{"compound": "C dangling bond back-bonded to three Si atoms near the SiO₂/4H-SiC(112̄0) interface", "system": "0.8 Å into the 4H-SiC from interface 2, total charge 0, reaction: C• + H2 → C-H + H", "method": "r²SCAN+rVV10", "remark": "one path at one site in one model; the same calculation in HSE06 missed its lab check", "EIS − E(DB⁰) − E(H₂, gas) [eV]": -0.05, "ETS relative to neutral DB + H₂(g) [eV]": 0.83, "ΔEFS vs. DB⁰ + H₂(g) [eV]": 0.24, "ΔE_rxn (separated reactants → separated products) [eV]": 0.37}
{"compound": "hydroxylated monoclinic HfO₂(1̄11) with 2.3 terminal and 2.3 bridging OH/nm²", "system": "reaction O-H* + HfI4 → O-HfI3* + HI (first ligand exchange), A = 1.31 nm² per surface cell", "method": "RPBE//r²SCAN+rVV10", "remark": "r2SCAN+rVV10 missed its lab check on barriers; a higher saddle may lie on the way; a lower path may exist", "ΔETS with reactants at infinite separation as reference [eV]": 0.40, "activation energy of the reverse reaction starting from the adsorbed products [eV]": 0.52}
{"compound": "amorphous InZnO_x (In/Zn = 1/5)", "system": "In atom (bonded to 5 O at 2.04 to 2.20 Å), non-defective cell, melt-quench realization 2", "method": "LAK on r²SCAN geometries", "remark": "such values missed their lab check, which had only other elements; a learned potential made the glass", "indium-115 quadrupolar coupling C_Q [MHz]": -103}
{"compound": "perovskite-structured SrHfO₃", "system": "(111) film at 0% biaxial strain, space group Pnma, pseudocubic axes a ≤ b ≤ c", "method": "DFT-LDA", "remark": "the same calculation in r2SCAN+rVV10 missed its lab check; r2SCAN+rVV10 missed a lab check of how strain shifts anatase's soft mode", "frequency of the a-polarised soft phonon [1/cm]": 128, "soft TO mode frequency for E ∥ b [1/cm]": 190, "soft-mode frequency along the c axis [1/cm]": 190, "soft-mode share of the a-axis lattice permittivity": 0.25, "soft-mode fraction of the ionic dielectric constant along b": 0.20, "soft-mode fraction of the ionic dielectric constant along c": 0.20}
{"compound": "cyclo[C(C(CH₂)(CH₃))CHCHC(CH₃)CHCH]* → cyclo[C(C(CH₂)₂)CHCHC(CH₃)CHCH]* + H* on Ru(101̄5)", "method": "rev-vdW-DF2", "remark": "not checked against measurements", "energy of reaction with all species adsorbed separately [eV]": -0.36}
{"compound": "near-interface oxygen vacancy at the Al₂O₃/In₀.₅Ga₀.₅As(001) interface with cation termination", "system": "0.8 Å into the amorphous Al2O3 from interface 2, the lower cation-terminated (001) face of In0.5Ga0.5As against Al2O3, at a site bonded to 1 Al + 1 Ga + 1 In", "method": "TASK", "remark": "one site in one model; includes a wider rearrangement of the stack; a lower structure may be missing; the same calculation in HSE06 missed its lab check", "effective correlation energy U for defect charge q = +1 [eV]": -0.54}
{"compound": "molecular N₂ trapped interstitially in an amorphous In/Ga/Zn oxide, In:Ga:Zn = 1:2:1", "system": "Fermi energy at the conduction band edge, relative to gaseous N₂", "method": "r2SCAN meta-GGA", "remark": "a learned potential made the glass; not checked against measurements; without dispersion", "σ(E_f) across void-adjacent sites for q = 0 [eV]": 0.26}
{"compound": "amorphous InGaZnO4 with 6.9 OH per nm²", "system": "surface Ga atom (bonded to 4 O, and to N of the adsorbate; 2.3 Å below the adsorbate-free surface's top heavy atom) beside intact adsorbed HNMe2, coverage 0.86 per nm²", "method": "r²SCAN on r²SCAN+rVV10 geometries", "remark": "one small patch, and a learned potential made the glass; the surface is metastable, as it has a lower form", "Ga Bader charge (ground state) [e]": 1.91, "Bader charge on core-ionised Ga, counting the hole's positive charge [e]": 2.27}
{"compound": "missing O atom near the interface of amorphous SiO₂ with amorphous InGaZnO₄", "system": "6.3 Å into the amorphous InGaZnO4 from interface 2, total charge 0, reaction: the O vacancy + H2 → 2 H on its cations", "method": "HSE06 hybrid DFT", "remark": "one path at one site in one model; an end point may not be fully relaxed; more than one step, with one saddle converged; the products have a lower arrangement; not checked against measurements", "backward barrier [eV]": 0.85}
{"compound": "transition state for the oxidative addition reaction RhCl(CO) + H₂O → RhH(OH)Cl(CO) in the gas phase", "system": "on the singlet potential energy surface", "method": "ωB97X-D3(BJ)", "O-H distance (breaking bond) [Å]": 1.53, "MBO(O–H) for the breaking bond": 0.27, "interatomic distance R(Rh-O) of the incipient bond [Å]": 2.00, "Mayer bond order (MBO) of the Rh–O bond being formed": 0.66, "interatomic distance R(Rh-H) of the incipient bond [Å]": 1.54, "Mayer bond order (MBO) of the Rh–H bond being formed": 0.70}
{"compound": "Nb", "space_group": "Im-3m", "system": "jump of one solute Ir atom into a neighboring Nb vacancy, 2.86 Å jump with fractional vector 0.5, 0.5, 0.5", "method": "RPBE + a wind-force scattering model", "remark": "the same calculation in r2SCAN missed its lab check; its sign is often wrong in transition metals", "electron-wind parameter K = ρZ_wind for I ∥ jump vector, counted negative when the wind drives the atom along the electron flow [μΩ·cm]": 79}
{"compound": "Ba-substituted perovskite SrTiO₃ (3 Ba on Sr sites per 4 formula units)", "system": "lowest arrangement found, (001) film at -2% biaxial strain, space group P4mm, pseudocubic axes a ≤ b", "method": "DFT (PBEsol)", "remark": "the same calculation in r2SCAN+rVV10 missed its lab check; for one orientation of the dopants; the cell is polar, so this may be a frozen ferroelectric's response; r2SCAN+rVV10 missed a lab check of how strain shifts anatase's soft mode; omits the quantum motion that keeps real SrTiO3 non-polar", "frequency of the a-polarised soft phonon [1/cm]": 114, "soft TO mode frequency for E ∥ b [1/cm]": 114, "soft-mode frequency along the c axis [1/cm]": 163, "soft-mode share of the a-axis lattice permittivity": 0.17, "soft-mode fraction of the ionic dielectric constant along b": 0.17, "soft-mode fraction of the ionic dielectric constant along c": 0.37}
{"compound": "free pair of neutral silicon and potassium atoms", "system": "lowest-energy electronic solution found, classical scattering integral over the repulsive part of the pair potential, Si impact on K at rest, energy as E_lab", "method": "scalar-relativistic r²SCAN", "remark": "not checked against measurements", "−(1/N)(dE/dx)_n at E = 172 eV [eV Å²]": 284, "−(1/N)(dE/dx)_n at E = 515 eV [eV Å²]": 457, "−(1/N)(dE/dx)_n at E = 1718 eV [eV Å²]": 653, "−(1/N)(dE/dx)_n at E = 5155 eV [eV Å²]": 838}
{"compound": "gallium arsenide", "space_group": "F4̄3m, no. 216", "system": "substitutional Bi solute on the As site at a coherent (111) twin boundary, rotation twin, q = 0", "method": "HSE06 on r²SCAN geometries (VASP)", "remark": "not checked against measurements", "segregation energy at the site closest to the fault plane (negative = bound) [eV]": -0.026}
{"compound": "bare Cu(100)", "system": "ordered monolayer of the phosphonic acid C10H6F17O3P (R-PO(OH)2 → RPO3H* + ½ H2, R = 1H,1H,2H,2H-perfluorodecyl), 3.16 molecules per nm², 1 per cell", "method": "r²SCAN+rVV10 on rev-vdW-DF2 geometries", "remark": "this kind of calculation missed its lab check; such changes were mostly too negative", "ΔWF upon coating [eV]": 0.24}
{"compound": "gas-phase dissociative attachment (e + FeF₂(CO) → CO + FeF₂⁻)", "method": "r²SCAN-D4//ωB97X-D3(BJ)", "remark": "not checked against measurements", "0 K thermochemical threshold energy [eV]": -0.91}